Computed values

Within PBE, PdCl2 in I4/m is found to have an E_f of -0.5 eV atom⁻¹. In experiments on PdCl2 (phase not stated), the formation enthalpy is -171.5 kJ/mol (298 K).
LaYOs4Si4 in P4/nmm, no. 129 was studied in r2SCAN, where its E_f equals -0.8 eV atom⁻¹.
Within r2SCAN, La3Ta2N6 in I4/mmm, no. 139 is found to have an E_f of -1.6 eV atom⁻¹.
Li4CuAlSe4 in P2_1, no. 4 was studied in r²SCAN+rVV10, where its E_f equals -1.1 eV atom⁻¹.
Within r2SCAN, CsYbBr3 in Pm-3m, no. 221 is found to have an E_f of -2.2 eV atom⁻¹.
Ca3Pu2As3 in P63/mcm was studied in PBE, where its E_f equals -0.9 eV atom⁻¹.
LiIr2O6 in C2/c was studied in r2SCAN, where its E_f equals -0.9 eV atom⁻¹.
BiPtSe in P2_13, no. 198 was studied in r2SCAN, where its E_f equals -0.4 eV atom⁻¹.
Li7Sn3 in P2_1/m, no. 11 was studied in r2SCAN, where its E_f equals -0.4 eV atom⁻¹.
KGeTaS5 in P-1, no. 2 was studied in r²SCAN+rVV10, where its E_f equals -1.0 eV atom⁻¹.
Within HSE06, BaNiS2 in I2_12_12_1, no. 24 is found to have an E_f of -1.4 eV atom⁻¹.
Within r2SCAN, Pd2Sb in Pnma, no. 62 is found to have an E_f of -0.4 eV atom⁻¹.
Within r2SCAN, orthorhombic lanthanum indate is found to have an E_f of -2.8 eV atom⁻¹.
Within PBE, LuNi4Sn in F-43m is found to have an E_f of -0.4 eV atom⁻¹.
Mn4Sb2Te in I-4m2, no. 119 was studied in r²SCAN+rVV10, where its E_f equals -0.2 eV atom⁻¹.
NaGdHg2O4 in C2/c, no. 15 was studied in r2SCAN, where its E_f equals -1.7 eV atom⁻¹.
Ag3F14 in I4/m, no. 87 was studied in PBE, where its E_f equals -0.7 eV atom⁻¹.
Yb3Ga4Al5 in P4/mmm, no. 123 was studied in r2SCAN, where its E_f equals -0.4 eV atom⁻¹.
Within r2SCAN, HfNi3Au2 in Cmc2_1, no. 36 is found to have an E_f of -0.3 eV atom⁻¹.
Within r2SCAN, KNa2BrF2 in P4/mmm is found to have an E_f of -2.6 eV atom⁻¹.
P2Cl7 in R3 was studied in r²SCAN+D4, where its E_f equals -0.8 eV atom⁻¹.
(C4H8S2)(Br2) in C2/m was studied in r²SCAN+D4, where its E_f equals -0.1 eV atom⁻¹.
LuAc2ScO6 in C2/m, no. 12 was studied in HSE06, where its E_f equals -3.5 eV atom⁻¹.
Within r²SCAN+rVV10, Os3As4Te2 in Pnnm, no. 58 is found to have an E_f of -0.2 eV atom⁻¹.